At the vdW-DF2 level, UIr2Ge2(100) (space group P4/nmm) (8.3 Å thin film) (remark: not the ground state) shows a computed band gap E_g of 0.00 eV. At the HSE06 level, Hf3TiNb2CoSb2 (space group Amm2) shows a computed band gap E_g of 0.00 eV.